Calculated properties

Calculations on a (111)-oriented intermetallic La₃Ga surface (space group Pm3̄m, #221) with r2SCAN yield an E_vac − EF of 2.99 eV.

With r2SCAN, we obtain for the (001) surface of Ba₅O₄ (barium oxide) (space group I4/m, #87) an E_vac − EF of 2.27 eV.